InGaO<sub>3</sub> (indium gallium oxide) (R3c), lattice fixed to that of BiGaO<sub>3</sub>; LDA; G<sub>VRH</sub>: 57.02 GPa; VRH Young's modulus: 147.8 GPa; C<sub>11</sub>: 236.9 GPa; C<sub>12</sub>: 106.2 GPa; C<sub>13</sub>: 57.41 GPa